Formula  Space group  Case  Functional  Remark  Result
orthorhombic In2 Ir1 La1  Cmcm  r2SCAN structure, axes a < c < b  DFT-r2SCAN  -  ρ₀λ product along a (constant mean free path approximation) 19.7 ×10⁻¹⁶ Ω m²; ρλ along the b axis at constant λ 20.9 ×10⁻¹⁶ Ω m²; resistivity–mean free path product for transport along c, constant-λ approximation 16.1 ×10⁻¹⁶ Ω m²; constant-mean-free-path ρλ (harmonic mean over the three principal axes) 18.7 ×10⁻¹⁶ Ω m²
H-covered GaN(0001)-2×2 with N adatoms  -  reaction CH3(g) + H* → CH4(g) (abstraction by a radical) at a surface N adatom, 1.05 nm² cell  ωB97M-V//r²SCAN+rVV10  not checked against measurements; an electron probably moves on adsorption; the surface has already gained unpaired spins  adsorption energy before reaction (negative if bound) -1.05 eV
gas-phase ion-pair formation e⁻ + InMe(OAc) → In(OAc)⁺ + CH3⁻ + e⁻  -  -  r²SCAN-D4//ωB97X-D3(BJ)  not checked against measurements  0 K thermochemical threshold energy 9.44 eV
aqueous cleavage of the Si-O bond of Si(CH3)3-OSi(OH)3 (a cluster model of a silylated oxide or low-k film) by HF with HCl  -  3 further explicit waters, etchant at 1 mol/L, its parts already together, direct path with no adduct  ωB97M-V/C-PCM//B3LYP-D4  this method missed its lab check  effective activation Gibbs energy at 25 °C (maximum rise above the lowest preceding minimum, reactants included) 91.1 kJ/mol; log10 of the per-bond transition state theory rate in s⁻¹ at 25 °C with 1 M preformed etchant complex -3.2
GaEt3 adsorbed on bare Rh(111)  -  coverage 1.01 per nm², intact  vdW-DF2  the same calculation in r2SCAN+rVV10 missed its lab check; at best metastable, as a reacted form is lower in r2SCAN+rVV10  energy of adsorption, negative when adsorption is favorable -0.56 eV
reaction Ti(CH3)Cp2* → Ti(CH3)(Cp)* + (Cp)* on Si-terminated C54-TiSi2(111)  -  -  harmonic transition-state theory on rev-vdW-DF2  this method missed its lab check on barriers; the surface itself rearranges; a much lower path may exist; DFT didn't follow the whole path  log10 of the reverse rate coefficient in s⁻¹ per surface site at 300 °C, for unit coverages of the reacting species 2.6
Pt_ad on free-standing ML h-BN  -  -  DFT-HSE06  -  ground-state charge for electron chemical potential at midgap 0.00 e; q$_{max}$ (stable charge states) 0.00 e; lower limit of the stable charge-state range -1 e
a-SiO$_{2}$ surface at a coverage of 4.1 OH/nm²  -  gain peak (mostly the rock of CH3 bonded to N) in the infrared difference spectrum (after less before, reacting groups only, field normal to the surface, 20 cm-1 line width) of the step O-H* + Hf(NEtMe)4 → O-Hf(NEtMe)3* + HNEtMe, 1.5 nm² cell  r²SCAN+rVV10  such values missed their lab check in r2SCAN+rVV10; one small patch, and a learned potential made the glass; the product may have lower forms  wave number (harmonic) 1123 cm-1
germanium (100) surface, 2×1 dimer reconstruction, with one hydrogen atom on each dimer atom  -  reaction Ge-H* + SiH3Cl → Ge-Cl* + SiH4, 1.28 nm² cell, gas at 10 Pa  transition-state theory on HSE06-D3(BJ)//r²SCAN+rVV10  not checked against measurements  common logarithm of k$_{des}$ in s⁻¹ for the volatile product at 250 °C 12.7
abstraction SiH$_{3}$I(g) + H(g) → SiH$_{3}$(g) + HI(g)  -  -  ωB97X-D3(BJ)  -  entropy of reaction at 298 K and 1 bar 38.4 J/(mol K); vibrational zero-point term in Δ$_{r}$H 3.1 kJ/mol
bare W(110)  -  H2O adsorbed on a full inhibitor layer of benzaldehyde (bound by benzaldehyde → C7H5O* + ½ H2; 2.0 per nm²), 1.48 nm² cell  r²SCAN+rVV10  includes a rearrangement of the surface  closest O···W contact, O of the molecule to W of the surface 2.32 Å; adsorbate net charge from Bader analysis -0.01 e
cubic Cu  Fm$\bar{3}$m  point defect $\mathrm{O_{i}}$  PBEsol + defect scattering theory  -  dρ_0/dc (c → 0) 6.71 μΩ cm per at.%
bare NiSi(010), in the setting Pnma, whose b is the shortest axis  -  surface Ni atom (bonded to H and 5 Si, and to Si of the adsorbate; 0.2 Å above the adsorbate-free surface's top heavy atom) beside intact adsorbed SiH2(NMe2)2, coverage 0.89 per nm²  RPBE ΔSCF on r²SCAN+rVV10 geometries  its lab check passed, but had no case like this; the thin slab distorts; the surface is metastable, as it has a lower form; its calibration, in a metal, may not carry over  binding energy of the Ni 2p3/2 photoemission line (zero at the Fermi level, calibrated using one measured line) 853.19 eV
cubic Sc$_{2}$O$_{3}$  -  point defect $\mathrm{Ti_{Sc}}$, on the 8a site with 6 O neighbours at a mean 2.12 Å  DFT-HSE06  this method missed its lab check on levels  ZPL (h⁺ capture at q = 0) 3.71 eV; relaxation energy for hole capture in charge state 0 1.18 eV; mean phonon energy E$_{ph}$ for capture of a hole by the 0 charge state 72 meV; HR factor S, lower limit (h⁺ capture, charge state 0) 16.3; classical hole capture barrier from the configuration coordinate diagram (initial charge 0) 1.36 eV; emission peak energy for radiative hole capture in charge state 0 2.53 eV
asymmetric 48.2° grain boundary (5 -7 1)/(-1 -1 1) (Σ15) in L12 Zr3Al  -  -  LAK + Landauer transport  the same calculation in r2SCAN missed its lab check on pure metals' clean boundaries  ASR (area-specific resistance) 2.73 fΩ m²; mean electron reflection probability for incidence from the (5 $\bar{7}$ 1) grain 59.2 %; mean electron reflection probability for incidence from the ($\bar{1}$ $\bar{1}$ 1) grain 57.7 %; conductance per area from the Landauer formula 0.2138 ×10¹⁵ S/m²
capture of a free electron by vapor-phase InF$_{3}$(C$_{2}$H$_{4}$) with dissociation to InF$_{3}$⁻ + C$_{2}$H$_{4}$  -  -  r²SCAN-D4//ωB97X-D3(BJ)  not checked against measurements  0 K thermochemical threshold energy -1.76 eV
wz-AlN with Zr and compensating vacancies on 6.25% and 2.08% of the cation lattice sites, respectively  -  (0001) film at -3% biaxial strain, one quasi-random Al44Zr3N48 cell, single domain  r²SCAN+rVV10  not checked against measurements  elastic modulus C11 413 GPa; elastic modulus C12 181 GPa; elastic modulus C13 124 GPa; elastic modulus C33 364 GPa; elastic modulus C44 97 GPa
Ag grown pseudomorphically on Pd(100)  -  -  r²SCAN+rVV10  this method missed its lab check on wetting; the program warned about an electronic state; the slab's magnetism may be an artefact  formation energy per atom of monolayer 1 relative to the unstrained bulk metal (negative = wetting) -0.43 eV; formation energy per atom of monolayer 2 relative to the unstrained bulk metal 0.00 eV; Δγ for the first monolayer, bulk-metal reference -0.91 J m⁻²; first-layer binding energy per atom with respect to isolated gas-phase atoms (positive if bound) 3.60 eV; subsurface burial energy of the first monolayer, per atom (negative if burial is favored) 0.32 eV
CuAu-I ordered InGaAs2  P-4m2  H migration by the interstitial mechanism, an ordered alloy, path: the lowest for long-range travel along one line, charge +1  DFT-PBEsol  a rival form or path lies close; not checked against measurements  ΔV$_{m}$ (> 0 if the migration barrier rises under compression) -8.5 Å³; rate of change of the diffusion barrier with equibiaxial tensile strain in the (001) plane 77 meV/%; minimum strain derivative of the migration barrier over orientations, for tensile strain under uniaxial stress along [100] of the tetragonal cell 2 meV/%; highest slope of migration energy versus tensile strain among orientations, uniaxial stress along [100] (tetragonal axes) 69 meV/%
amorphous ternary oxide containing indium and zinc in a mole ratio of 1 to 1  -  Zn atom (bonded to 4 O; 3.21 Å from the defect) at interstitial H (charge -1; as a hydroxyl; nearest metals In at 2.3 Å, In at 2.7 Å, Zn at 2.8 Å, In at 2.8 Å and Zn at 3.0 Å)  DFT-r2SCAN  such values missed their lab check; a learned potential made the glass; it may ionize in a larger cell; metals trap two of the electrons, and in HSE06 such forms are almost never as stable as charge +1; includes a lasting rearrangement of the glass  ⁶⁷Zn quadrupolar coupling constant C_Q 13.6 MHz; asymmetry parameter of the nuclear quadrupole interaction 0.81
amorphous InGaZnO$_{4}$  -  hydroxyl's O at interstitial H (charge -1; with two electrons trapped on metals)  LAK on r²SCAN geometries  such values missed their lab check; a learned potential made the glass; some sites may ionize in a larger cell; some sites aren't minima in HSE06; most sites include a lasting rearrangement of the glass; most sites are probably less stable than at charge +1  absolute value of C_Q(¹⁷O), averaged over the 7 sites with 1 Ga + 1 Zn coordination 5.47 MHz; absolute value of C_Q(¹⁷O), averaged over the 3 sites with 1 Ga + 2 Zn coordination 5.93 MHz; absolute value of C_Q(¹⁷O), averaged over the 5 sites with 2 In + 1 Zn coordination 5.51 MHz; absolute value of C_Q(¹⁷O), averaged over the 11 sites with 1 In + 1 Ga coordination 6.09 MHz; size of the quadrupole coupling C_Q of ¹⁷O (mean over the 5 sites where it's bonded to 1 In, 1 Ga and 1 Zn) 5.73 MHz; absolute value of C_Q(¹⁷O), averaged over the 3 sites with 1 In + 1 Zn coordination 6.46 MHz
the reaction Ta(NH)Cl4* → Ta(NH)Cl3* + Cl* on N-terminated ε-TaN(10-11)  -  -  rev-vdW-DF2  the path may not begin at the reactant's pose  d$_{TS}$(Ta-Cl), breaking bond 3.10 Å; transition-state imaginary-mode wavenumber with immobile slab atoms, sign dropped 44 cm-1; net adsorbate charge at the transition state from Bader analysis -1.40 e; zero-point energy correction to the forward activation energy -0.01 eV
antipolar orthorhombic (Pbca) ZrO2 with Sc on 3.12% of the cation sites and Ta on 3.12% of the cation sites  -  stress-free, one quasi-random Zr30ScTaO64 cell  r²SCAN+rVV10  not checked against measurements  shortest edge length of the pseudo-cubic unit cell 5.025 Å; intermediate pseudocubic lattice constant 5.077 Å; maximum pseudocubic lattice parameter 5.252 Å
the gas-phase ion-pair formation e⁻ + V(SiH3)Cl3 → V(SiH3)Cl2⁺ (rearranged) + Cl⁻ + e⁻  -  -  CCSD(T)//ωB97X-D3(BJ)  not checked against measurements; some of this molecule's thresholds have a large triples correction  0 K thermochemical threshold energy 7.51 eV
the reaction TaI5(g) + 13/8 Si2Cl6(g) + 39/8 H2(g) → TaSi2(s) + 5/4 SiI4(g) + 39/4 HCl(g)  -  -  RPBE//rev-vdW-DF2  this method missed its lab check, putting depositions too far uphill  reaction energy (electronic) 5.42 eV; thermodynamic driving force as ΔG of reaction at 200 °C, each gas at 1 bar 2.90 eV; thermodynamic driving force as ΔG of reaction at 300 °C, each gas at 1 bar 2.39 eV; thermodynamic driving force as ΔG of reaction at 400 °C, each gas at 1 bar 1.89 eV
gaseous Ga(SiH3)2⁺  -  singlet, cation of: bis(silyl)gallium  ωB97X-D3(BJ)  -  ZPE 1.355 eV
MoN(CO)$_{2}$/Mo(110) adsorption system  -  -  rev-vdW-DF2  -  shortest adsorbate-surface Mo-Mo bond length 2.50 Å; closest C(ads)–Mo(surf) contact 2.15 Å; closest O(ads)–Mo(surf) contact 2.11 Å; closest N(ads)–Mo(surf) contact 2.06 Å; max. Mo-C bond length (adsorbate) 2.33 Å; intra-adsorbate Mo–O bond length 2.08 Å
neon–silver neutral-atom pair in isolation  -  lowest electronic state found, spin-unrestricted  scalar-relativistic r²SCAN  -  expectation value of S² at a separation of 1.1 Å 0.75; expectation value of S² at a separation of 1.2 Å 0.75; expectation value of S² at a separation of 1.3 Å 0.75; expectation value of S² at a separation of 1.4 Å 0.75; expectation value of S² at a separation of 1.5 Å 0.75; expectation value of S² at a separation of 1.6 Å 0.75
ZrO$_{2}$ with the monoclinic P21/c structure and dual cation substitution by Al (12.5%) and Ta (12.5%)  -  stress-free, one quasi-random Zr24Al4Ta4O64 cell  DFT-PBEsol  not checked against measurements  shortest edge length of the pseudo-cubic unit cell 5.062 Å; intermediate pseudocubic lattice constant 5.098 Å; maximum pseudocubic lattice parameter 5.285 Å
amorphous In-Zn oxide (In:Zn = 1:5)  -  Zn atom (bonded to 4 O; 2.71 Å from the defect) at interstitial H (charge -1; as a hydroxyl; nearest metals Zn at 2.4 Å, Zn at 2.5 Å, In at 2.6 Å, Zn at 2.7 Å and In at 2.9 Å)  LAK on r²SCAN geometries  such values missed their lab check; a learned potential made the glass; it may ionize in a larger cell; metals trap two of the electrons, and in HSE06 such forms are almost never as stable as charge +1  ⁶⁷Zn quadrupolar coupling constant C_Q 28.7 MHz
AlN(10$\bar{1}$0) (clean surface)  -  etch step *NH + HBr(g) → Br (on 1 Al) + *NH-H (HBr splitting its H-Br bond; once the site has reacted with 1 HBr), 0.93 nm² cell  HSE06-D3(BJ)//r²SCAN+rVV10  -  calculated E$_{g}$ of the thin slab before reaction, surface states included 3.73 eV; slab HOMO energy vs. vacuum before the reaction step -6.75 eV; lowest unoccupied orbital energy of the initial slab on the absolute vacuum scale -3.02 eV; calculated electronic band gap of the thin slab in the transition structure, with surface states included 3.64 eV; calculated HOMO–LUMO gap of the thin slab with the reaction products adsorbed, including surface states 3.99 eV
clean Ru(0001) surface  -  reaction ethanedithiol → C2H5S2* + H* (by C-H scission; ethanedithiol = 1,2-ethanedithiol), 1.01 nm² cell  r²SCAN+rVV10  this method missed its lab check on barriers  surface reaction barrier starting from the adsorbed state 0.47 eV; apparent barrier (transition state vs. separated reactants) -2.50 eV